DFT-LDA predicts that rutile TiO₂ with 2 Ti replaced by B and 1 oxygen vacancy in a supercell of 16 formula units (lowest arrangement found, stress-free, space group P1, the ideal rutile cell's axes a ≤ b, single domain at 0 K and fixed strain) (remark: the same calculation in r2SCAN+rVV10 missed its lab check; the cell is polar, so this may be a frozen ferroelectric's response; undoped rutile TiO2 comes out much too soft) has a permittivity between fields of ±1 MV/cm (along c) of 79.0, a polarization induced by 1 MV/cm (along c, in the stiffer sense) of 6.85 μC/cm², an energy density stored at 1 MV/cm (along c, in the stiffer sense) of 3.40 J/cm³, a polarization induced by 1 MV/cm (along c, in the softer sense) of 6.97 μC/cm² and an energy density stored at 1 MV/cm (along c, in the softer sense) of 3.49 J/cm³.
binary-encounter-Bethe (BEB) theory on Hartree-Fock orbitals with an ωB97M-V threshold predicts that gaseous Zr(NH2)3(NMe2) (name: triamido(dimethylamido)zirconium) (remark: not checked against measurements; Hartree-Fock's electronic state may differ from DFT's) has a peak total electron-impact ionization cross section of 20.0 Å² and an electron energy at the peak of the ionization cross section of 77 eV.
r2SCAN-D4/SMD//B3LYP-D4 gives the aqueous cleavage of the In-O bond of InF2(H2O)-OIn(OH)2(H2O) (a cluster model of In2O3) by HF2⁻ (3 further explicit waters, etchant at 1 mol/L, a path on which the metal first binds the new group) (remark: this method missed its lab check; the change with temperature is unreliable; the metal has fewer neighbors than in many solids, so may react far more easily than its film; the metal may hold too few waters; ωB97M-V's barriers on metals are below measured ones; forms with a further bridge, which can be much lower, were left out) a log10 of the Eyring rate per bond in s⁻¹ (80 °C, 1 mol/L of etchant) of 5.9.
r²SCAN gives C-vacancy-assisted migration of C-site As in cubic diamond (C) (path: the lowest for long-range travel, charge -1) (remark: depends on the cell's size) a migration barrier of 8.45 eV.
PBEsol ΔSCF on r2SCAN+rVV10 geometries gives a surface Ru atom (bonded to 6 Al and 4 Ru, and to F of the adsorbate; 0.1 Å above the adsorbate-free surface's top heavy atom) beside reacted SiMe3F (split into C2H6FSi (on Ru) and CH3 (on Ru)) on bare RuAl (110) substrate (coverage 1.00 per nm²) (remark: its lab check passed, but had no case like this; its calibration, in a metal, may not carry over; other products may be lower) a core-level Ru 3d5/2 binding energy (from the Fermi level, calibrated to one measured line) of 278.74 eV.
LAK on r2SCAN geometries predicts that a Zn atom (bonded to 4 O; 3.95 Å from the defect) at an O vacancy holding one H (charge +1; as H on metal; the missing O was bonded to 2 Ga and 2 Zn; nearest metals Zn at 1.6 Å, Zn at 2.2 Å, Ga at 2.3 Å, Ga at 2.6 Å and Ga at 3.5 Å) in amorphous InGaZnO₄ cooled from the melt at 3 K/ps (remark: such values missed their lab check; a learned potential made the glass) has a quadrupole coupling C_Q of ⁶⁷Zn of -13.9 MHz.
HSE06 (partly with r2SCAN force constants) + T-matrix and Boltzmann transport predicts that an Al substitutional on Si (AlSi) in 4H-SiC (4H polytype, hexagonal (h) Si site, charge -1, no free-carrier scattering, 1e20 defects/cm³) (remark: the same calculation in r2SCAN missed its lab check on dopants that give free carriers) has a mean phonon-defect scattering rate from the mass change alone (2 THz) of 0.00011 ns⁻¹, a mean phonon-defect scattering rate from the mass change alone (3 THz) of 0.00059 ns⁻¹, a mean phonon-defect scattering rate from the mass change alone (4 THz) of 0.0020 ns⁻¹, a mean phonon-defect scattering rate from the mass change alone (6 THz) of 0.013 ns⁻¹, a mean phonon-defect scattering rate from the mass change alone (8 THz) of 0.075 ns⁻¹ and a mean phonon-defect scattering rate from the mass change alone (12 THz) of 0.39 ns⁻¹.
r2SCAN+rVV10 predicts that t-phase Hf₀.₅Zr₀.₅O₂ (P42/nmc) with 6.25% Ba (cation-site basis) and 3.12% compensating O vacancies (O-site basis) (clamped to the polar phase's (001) plane at -2% biaxial strain, in its own lowest orientation, one quasi-random Hf15Zr15Ba2O62 cell) (remark: not checked against measurements; the tetragonal cell is distorted, and is tetragonal only on average) has a mean optical permittivity of 4.84.
HSE06-D3(BJ)//r2SCAN+rVV10 predicts that the reaction O-H* + MoCl5 → O-MoCl4* + HCl at a full inhibitor layer of butylphosphonic acid (bound by BuPO3H2 + OH* → PC4H10O3* + H2O; 0.7 per nm²) on SiOCH, modeled as methylated amorphous SiO₂ with 2.8 Si-CH₃ and 1.4 OH per nm² (1.45 nm² cell) (remark: not checked against measurements; one patch of a glass that a learned potential made; the slab may have a lower form) has a transition-state energy (relative to the separated reactants) of 1.56 eV, an activation barrier (from the adsorbed state) of 3.07 eV, a shift of the transition-state energy by the inhibitor (inhibited less uninhibited surface, each at its best site) of 1.78 eV, a reaction energy (from the separated reactants to the adsorbed products) of 0.36 eV and a reaction energy (from the separated reactants to the separated products) of 0.74 eV.
r2SCAN+rVV10 predicts that wurtzite AlN with silicon substituted on 6.25% of cation sites and a compensating cation-vacancy concentration of 2.08% of cation sites ((0001) film at +3% biaxial strain, one quasi-random Al44Si3N48 cell) has an effective coordination number of Al of 4.0, a mean bond length of Al of 1.913 Å, an effective coordination number of Si of 3.9, a mean bond length of Si of 1.786 Å, an effective coordination number of N of 3.9 and a mean bond length of N of 1.902 Å.
HSE gives Al on In's site with added H near the interface of amorphous Al2O3 on amorphous In3GaZn2O8 (0.1 Å into the amorphous Al2O3 from interface 1) (remark: one site in one model; its depth differs with its charge) a net spin moment (charge state +3) of 0.00 μB.
RPBE on r2SCAN geometries predicts that the recoil ejection of SiCl from the surface of pristine Si(100) in the p(2×2) buckled-dimer reconstruction after an uptake of 6.8 Cl atoms nm⁻² (kick along the outward normal to the group SiCl as a whole, which has 3 Si-Si bonds to the surface and whose Si lies 1.94 Å below the highest atom, 1.18 nm² cell at 0 K) (remark: the same calculation in r2SCAN missed its lab check on differences between elements' cohesive energies) has a frozen-atom removal energy (to take neutral SiCl far away with every atom frozen) of 5.38 eV.
CCSD(T)//ωB97X-D3(BJ) gives S⁻ formation via the gas-phase ion-pair process WS + e → S⁻ + W⁺ + e (remark: not checked against measurements; some of this molecule's thresholds have a large triples correction; a ground state's spin is unsure) a thermochemical threshold energy at 0 K of 10.76 eV.
scalar-relativistic r2SCAN gives a pair of neutral Ba and Os atoms in vacuum (lowest electronic state found, relative to the separate atoms) (remark: not checked against measurements; lacks spin-orbit coupling, which matters here) an interaction energy (1.2 Å apart) of 126.3 eV, an interaction energy (1.3 Å apart) of 78.37 eV, an interaction energy (1.4 Å apart) of 48.01 eV, an interaction energy (1.5 Å apart) of 28.62 eV, an interaction energy (1.6 Å apart) of 16.24 eV and an interaction energy (1.8 Å apart) of 3.630 eV.
PBE0-D3(BJ) predicts that the gas-phase reaction Si(NHEt)(NMe2)3 → SiH(NMe2)3 + HN=CHMe (remark: not checked against measurements) has a reaction enthalpy at 298 K of 165.5 kJ/mol and a reaction entropy at 298 K and 1 bar of 182 J/(mol K).
r2SCAN+rVV10 predicts that the reaction HCl(g) → HCl(surface, split or whole) on initially bare MgO(100), after adsorbing 0.7 HCl per nm² (1.41 nm² cell) (remark: not checked against measurements) has a mean reaction energy (from zero up to this coverage) of -1.36 eV.
scalar-relativistic r2SCAN predicts that a pair of neutral S and Au atoms in vacuum (lowest electronic state found, positive if the Au end is positive) has a dipole moment (0.3 Å apart) of 1.01 D, a dipole moment (0.35 Å apart) of 2.17 D, a dipole moment (0.4 Å apart) of 2.92 D, a dipole moment (0.45 Å apart) of 3.37 D, a dipole moment (0.5 Å apart) of 3.45 D and a dipole moment (0.6 Å apart) of 2.45 D.
CCSD(T)//ωB97X-D3(BJ) predicts that the gas-phase ion-pair formation e⁻ + SbCl2(SH) → SbCl2⁺ + SH⁻ + e⁻ (remark: not checked against measurements) has a thermochemical threshold energy at 0 K of 8.60 eV.
ωB97M-V//ωB97X-D3(BJ) predicts that gaseous GeOF (name: fluorooxogermanium) has a O 2p share of the extra electron's orbital in the relaxed anion of 62 %, a Ge 4s share of the extra electron's orbital in the relaxed anion of 16 %, a Ge 4p share of the extra electron's orbital in the relaxed anion of 10 %, a F 2p share of the extra electron's orbital in the relaxed anion of 7 %, a share of the extra electron's orbital in the relaxed anion that lies outside the free atoms' occupied shells of 5 % and a root-mean-square radius of the extra electron's orbital in the relaxed anion of 1.7 Å.
RPBE//rev-vdW-DF2 predicts that the surface reaction SiClF₃* → SiClF₂* + F* on the Si-terminated MnP-type RhSi(011) surface (axes b < a < c) (remark: the reactant is unbound in this method, so this means little) has an activation barrier from the adsorbed reactant of 1.06 eV.
DFT-LDA predicts that Ba-alloyed SrTiO₃ perovskite with 1 Ba on the Sr sublattice per 4 formula units ((001) film clamped to the lattice of SrRuO3, space group Pm, pseudocubic axes a ≤ b) (remark: not checked against measurements; for one orientation of the dopants; its symmetry isn't settled) has a lattice constant a of 3.864 Å, a lattice constant b of 3.864 Å, a lattice constant c of 3.894 Å, a volume per formula unit of 58.14 Å³ and a mean bond angle at the anions that join octahedra of 177.0 degrees.
ωB97M(2)//PBE0-D3(BJ) gives the gas-phase reaction Si(tBu)4 → Si(tBu)3 + tBu a bond dissociation enthalpy at 298 K of 299.6 kJ/mol.
harmonic transition-state theory on RPBE//rev-vdW-DF2 predicts that the reaction Ni(iPr-dad)2* → Ni(CH3CH(CH3)NCHCHNC(CH3)CH3)(iPr-dad)* + H* on Ni/Si-terminated NiSi(111) precovered with 13.0 Si per nm² (1.54 nm² cell, iPr-dad: 1,4-diisopropyl-1,4-diazabutadiene) (remark: the surface itself rearranges; the search may have missed a lower arrangement of the layer) has a log10 of the backward rate constant in s⁻¹ (300 °C, per site at unit coverages) of -2.2.
RPBE//rev-vdW-DF2 gives the reaction Ta(CH3)3Cl2(g) + 25/2 SiH2Cl2(g) → TaSi2(s) + 15/2 SiHCl3(g) + 3 SiH3CH3(g) + 2 H2(g) + 9/2 HCl(g) (remark: this method missed its lab check, putting depositions too far uphill) an electronic reaction energy of 0.30 eV, a reaction free energy with each gas at 1 bar (200 °C) of -1.20 eV, a reaction free energy with each gas at 1 bar (300 °C) of -1.48 eV and a reaction free energy with each gas at 1 bar (400 °C) of -1.77 eV.
PBE0-D3(BJ)//ωB97X-D3(BJ) gives the gas-phase abstraction Ru(PhEt)(chd) + OH → Ru(cyclo[CH2CHCHCHCHCH])(PhEt) + H2O (PhEt: ethylbenzene, chd: 1,3-cyclohexadiene) (remark: the same calculation in ωB97M-V missed its lab check on transition metals' reaction enthalpies) a reaction enthalpy at 298 K of -129.7 kJ/mol.
r2SCAN with HSE06 band edges predicts that a substitutional Y atom (YGe) in diamond-cubic Ge (in the growth that favours it most, with chemical potentials relative to the elements of -2.07 eV for Y and 0 eV for Ge) (remark: an unsure finite-size correction; not converged with the cell's size; not checked against measurements) has a formation energy with Fermi level at valence band top (charge +1) of 3.56 eV.
transition-state theory on rev-vdW-DF2//r2SCAN+rVV10 gives the reaction O-H* + Ge2H6 → O-GeH2(GeH3)* + H2 on amorphous Si₂N₂O surface model with NH₂, OH and NH groups at respective areal densities of 1.7, 3.4 and 3.4 nm⁻² (1.18 nm² cell, gas at 10 Pa) (remark: this method missed its lab check on sticking probabilities; its edge-sharing tetrahedra may be unusually reactive; one patch of a glass that a learned potential made; the slab has a lower form; with estimated vibrations) a Arrhenius activation energy of the reaction from the adsorbed state (250 °C) of 1.56 eV, a log10 of the rate constant of the reaction from the adsorbed state in s⁻¹ (250 °C) of -3.9, a log10 of the reverse rate constant in s⁻¹ (250 °C) of -1.1 and a log10 of the reaction probability per collision (250 °C) of -16.9.
PBE0-D3(BJ)/SMD//B3LYP-D4 gives the aqueous reaction Si(NH₂)₂F-NHSiH₃ + HF₂⁻ (Si–N scission, SiN_x cluster model) (3 further explicit waters, etchant at 1 mol/L, associative path) (remark: this method missed its lab check; the change with temperature is unreliable; probably overstates the barrier, as another protonated group would leave first; another path, with a much lower barrier, may be taken instead; ωB97M-V's Si-N barriers are far below those from measured etch rates) a log10 of the Eyring rate per bond in s⁻¹ (80 °C, 1 mol/L of etchant) of 3.8.
B3LYP-D4/C-PCM gives the first transition state in the aqueous cleavage of the Si-O bond of Si(CH3)(OCH3)(CH2OC(O)(C(CH3)(=CH2)))-OCH3 by acid hydrolysis with H3O⁺ (3 further explicit waters, etchant at 1 mol/L, associative path; at this point: Si-O forms and H transfer) a Si-O distance (bond to the leaving group) of 1.790 Å, a magnitude of the imaginary frequency of 96 cm-1, a Si-O distance (forming bond) of 2.450 Å and an angle between the forming bond and the bond to the leaving group of 177 degrees.
HSE06-D3(BJ)//r2SCAN+rVV10 predicts that the reaction O-H* + Ru(EtCp)2 → O-Ru(EtCp)* + EtCpH (first ligand exchange) on hydroxylated α-Al2O3(0001), with 15.3 bridging OH per nm² (1.37 nm² cell) (remark: r2SCAN+rVV10 missed its lab check on barriers; includes a rearrangement after desorption) has an overall barrier (largest rise from any state to a later one, desorption included) of 3.91 eV.
r2SCAN-D4//ωB97X-D3(BJ) gives the gas-phase abstraction SiH2Cl2 + SiCl3 → SiH2Cl + SiCl4 (remark: the same calculation in ωB97M-V missed its lab check on activation energies) an activation enthalpy at 298 K (from separated reactants, doublet path) of 55.7 kJ/mol.
r2SCAN with HSE06 band edges + a hydrogenic model with r2SCAN's band mass gives a C substitutional on In (CIn) in cubic In₂O₃ (on the 24d site with 6 O neighbours at a mean 2.19 Å, in the growth that favours it most, with chemical potentials relative to the elements of 0 eV for C and -1.57 eV for In) (remark: not checked against measurements) a formation energy with Fermi level at valence band top (charge 0) of 2.39 eV.